{"compound": "Si(111) with a single hydrogen atom chemisorbed on each first-layer silicon atom", "system": "etch step (*Si)SiI3 + HF(g) → *SiH + SiI3F(g) (HF breaking the last Si-Si back bond), supercell cross-section 1.15 nm²", "method": "HSE06-D3(BJ)//r²SCAN+rVV10", "remark": "not checked against measurements", "adsorption energy ΔE_ads of the unreacted species (more negative = more strongly bound) [eV]": -0.20, "ΔE (separated reactants → separated products) [eV]": -0.29, "adsorbed product complex energy with respect to the isolated reactants [eV]": -0.83, "energy required to desorb the volatile reaction product [eV]": 0.54}
{"compound": "Ge(110) with a single hydrogen atom chemisorbed on each first-layer germanium atom", "system": "etch step (*Ge)(*GeH)2Ge(OH) + H2O(g) → (*GeH)2Ge(OH)2 + *GeH (H2O breaking the Ge-Ge back bond), supercell cross-section 1.36 nm²", "method": "rev-vdW-DF2//r²SCAN+rVV10", "remark": "not checked against measurements", "adsorption energy ΔE_ads of the unreacted species (more negative = more strongly bound) [eV]": -0.35, "energy of reaction (infinitely separated reactants to product) [eV]": 0.31}
{"compound": "m-HfO2(-111), clean surface", "system": "etch step *HfF + HF(g) → *HfF-F + H (on 1 O), where F is shared with Hf (HF splitting its H-F bond; once the site has reacted with 1 HF), 1.31 nm^2 surface supercell", "method": "rev-vdW-DF2//r²SCAN+rVV10", "remark": "not checked against measurements", "adsorption energy E_ads prior to reaction, with negative values for exothermic adsorption [eV]": -1.11, "product energy with respect to the separated reactants [eV]": -1.24}
{"compound": "(101) α-cristobalite SiO2 bearing 4.9 NH2 groups per nm²", "system": "etch step (*O)SiF3 + HCl(g) → *OH + SiClF3(g) (HCl breaking the last Si-O back bond; once the site has reacted with 2 HF), supercell cross-section 1.63 nm²", "method": "HSE06-D3(BJ)//r²SCAN+rVV10 with a ωB97M-V cluster correction", "remark": "not checked against measurements; a proton is already shared or passed in the adsorbed state; the surface is metastable, as it has a lower form", "adsorption energy ΔE_ads of the unreacted species (more negative = more strongly bound) [eV]": -0.81}